compound; space group; case; theory; remark; defect formation enthalpy ΔHf [eV]
Sc6WSb2; P31m, #157; neutral antisite antimony on the scandium sublattice (12-fold site), 27-atom cell, chemical potentials of the pure elements; r2SCAN+D3(BJ)-ATM; -; 0.7
Ti3Nb2Al2; R-3m, #166; neutral antisite niobium on the titanium sublattice (next to 6 Al, 2 Nb and 6 Ti), 28-atom cell, chemical potentials of the pure elements; HSE; doubtful: it includes the strain energy of another functional's geometry; 0.1
Sr3Pd8Au; C2/m; neutral Sr vacancy (20-fold site), 36-atom cell, from the pure elements; HSE; doubtful: it includes the strain energy of another functional's geometry; 4.5
CaIrGaAl; R3m; neutral Al vacancy, 52-atom cell, from the pure elements; GGA-PBEsol; -; 2.4
BaSrGa4O8; P-31m, #162; neutral lithium interstitial, 42-atom cell, chemical potentials of the pure elements; vdW-DF3-opt2; doubtful: it includes the strain energy of another functional's geometry; 0.2
Ca6Ag16N; Im-3m, #229; neutral carbon interstitial, 46-atom cell, chemical potentials of the pure elements; LDA; doubtful: it includes the strain energy of another functional's geometry; 1.0
SrAuF4; I4/mcm, #140; neutral gold interstitial, 24-atom cell, chemical potentials of the pure elements; r2SCAN+SOC; doubtful: it includes the strain energy of another functional's geometry; 1.3
BeCu2I4; I-42m; neutral I interstitial, 35-atom cell, from the pure elements; HSE; doubtful: it includes the strain energy of another functional's geometry; 2.5
Au4Ag3Bi; Pmma; neutral Ag vacancy (site 3 of 3), 32-atom cell, from the pure elements; HSE; doubtful: it includes the strain energy of another functional's geometry; 0.5
Ba2Mg4Sn3Ge; P-4m2, #115; neutral tin interstitial, 30-atom cell, chemical potentials of the pure elements; GGA-PBEsol; doubtful; 1.6
HfFe4Pt; F-43m; neutral Pt vacancy, 24-atom cell, from the pure elements; r²SCAN; -; 4.1
Y2IrPd3Ga4; P-4m2, #115; neutral palladium vacancy (4-fold site), 30-atom cell, chemical potentials of the pure elements; HSE; doubtful: it includes the strain energy of another functional's geometry; 1.6
Ni5GeSi; P4/mmm, #123; neutral antisite silicon on the germanium sublattice, 28-atom cell, chemical potentials of the pure elements; GGA-PBEsol; -; -0.7
Zr3C2; R-3m; neutral C vacancy, 35-atom cell, C-rich; PET-OMAD-S (machine-learned potential); -; 2.2
Y4SnBi2; I-42d; neutral C interstitial, 28-atom cell, from the pure elements; HSE; doubtful: it includes the strain energy of another functional's geometry; 1.0
Ti3Ga5; Pmmm, #47; neutral gallium vacancy (site 1 of 4), 32-atom cell, Ga-rich growth conditions; HSE; doubtful: it includes the strain energy of another functional's geometry; 1.2